First-principles data

MACE-MPA-0 (machine-learned potential) run on Ca₂HfNbSe₆ (calcium hafnium niobium selenide) (No. 123) (remark: without LO-TO splitting) finished: ω_max(Γ) = 253 1/cm
r2SCAN run on Ba₂MgBi₂ intermetallic (No. 36), uniaxially strained by -2.4% along [010], zero transverse strain finished: calculated band gap = 0.92 eV
HSE06 run on CeNiPb intermetallic (No. 194) finished: calculated band gap = 0.39 eV
SevenNet-0 (machine-learned potential) run on NiCu₁₅ intermetallic (No. 187) finished: min. optical phonon freq. at Γ (imag. as negative) = 73.50 1/cm
PBEsol run on Sc2Zn (I4/mmm) finished: compression modulus = 70 GPa
EAM (force field) run on Pt3Cu3Al2 (Pmmm) (remark: doubtful: it relaxed to a cell whose proportions differ from the given one's by over 8%; without LO-TO splitting) finished: ω_max(Γ) = 301 1/cm
r2SCAN run on WRhNi2 (P4/mmm) finished: c13 = 232.3 GPa, c33 = 332.1 GPa, c44 = 141.0 GPa, ν_H = 0.352, aggregate compressional wave velocity V_P = 5.459 km s⁻¹, transverse sound velocity v_t of the polycrystalline aggregate = 2.606 km s⁻¹
LDA run on C₆H₁₂O₆Re₂S₂ (No. 2), at 8 GPa finished: electron effective mass = 1.63 m_0
HSE06 run on Pb4CdS3Se2 (I4/mmm), +2.4% uniaxial strain along [001], other dimensions held finished: calculated smallest direct gap = 1.146 eV, E(ε) − E(0) = 2.856 meV/atom, uniaxial normal stress (compression negative) = 1.276 GPa
HSE06 run on LaY₂O₄ (lanthanum yttrium oxide) (No. 63), (001)-plane biaxial strain: +1.5% finished: E(ε) − E(0) = 5.604 meV/atom, avg. in-plane stress (+ = tension) = 4.082 GPa
HSEsol run on C₁₆H₄Br₄N₄ (No. 2), (100) biaxial strain, ε_∥ = +3.6%, ε_⊥ = 0 finished: electron effective mass = 3.44 m_0
r2SCAN run on V₉Nb₂ intermetallic (No. 12), at 9 GPa finished: a = 14.15 Å, lattice parameter b = 4.211 Å, c-axis length = 5.012 Å, ρ_calc = 7.167 g cm⁻³, mean distance to the closest neighbouring atom = 2.551 Å, d_min(Nb–first shell) = 2.613 Å
PBEsol run on LiAlPb₂O₆ (lithium aluminum lead oxide) (No. 162) finished: cell volume per atom = 11.4 Å³ per atom
r2SCAN50 run on C₂ClNO (No. 2) finished: calculated smallest direct gap = 8.131 eV
PET-OMat-S (machine-learned potential) run on Fe7Ni (Pmmm), +1% biaxial strain in the (100) plane finished: E(ε) − E(0) = 1.178 meV/atom, avg. in-plane stress (+ = tension) = 1.667 GPa
TM run on Li2MgCl4 (Cmmm), on the lattice of Li2MgBr4 (remark: doubtful) finished: directional harmonic mean hole mass ⟨1/m_h*⟩⁻¹ = 2.337 m_0
r2SCAN run on Ni₂PbGa₂ intermetallic (No. 194) finished: ρ_calc = 9.325 g cm⁻³, mean distance to the closest neighbouring atom = 2.484 Å, a = 3.908 Å, c-axis length = 12.49 Å, ⟨d_NN⟩ (Ni site, 8-fold coordination) = 2.577 Å
vdW-DF-cx run on MoReTe₄ (molybdenum rhenium telluride) (No. 187) finished: magnetization M = 0.07 μB/atom
PBEsol run on CuFeS₂ (copper iron sulfide) (No. 82), uniaxial strain ε = +1.5% along [001] finished: a = 5.124 Å, c-axis length = 10.34 Å, ρ_calc = 4.490 g cm⁻³, mean distance to the closest neighbouring atom = 2.210 Å, d_min(S–first shell) = 2.193 Å, maximum first-shell bond length around sulfur = 2.257 Å [measured: unstrained CuFeS2 (tetragonal, I-42d): density = 4.2 g/cm³ (298 K)]
HSE06 run on ZrNiAuSi2 (I-4m2), on the lattice of ZrNiCuSi2 finished: average DOS within approximately ±0.2 eV of the Fermi level = 0.236 states/eV per atom, Voigt–Reuss–Hill shear modulus = 90.84 GPa, modulus of elasticity (Hill average) = 243.4 GPa, c11 = 317.0 GPa, c12 = 196.6 GPa, c13 = 218.6 GPa
PET-OMat-S (machine-learned potential) run on TiRu₆Al intermetallic (No. 25) finished: min. optical phonon freq. at Γ (imag. as negative) = 89.56 1/cm
HSE06 run on W2TiSe6 (P-6m2), on the lattice of W2TiS6 finished: calculated band gap = 0.00 eV
HSE06+D3 run on HfOI₂ (No. 160), at 0.5 GPa finished: a = 3.676 Å, c-axis length = 24.10 Å, ρ_calc = 7.920 g cm⁻³, mean distance to the closest neighbouring atom = 2.599 Å
HSE06 run on Cs₂PbF₂Br₄ (No. 139), in the unit cell of Cs₂PbF₂Cl₄ finished: electron effective mass = 0.43 m_0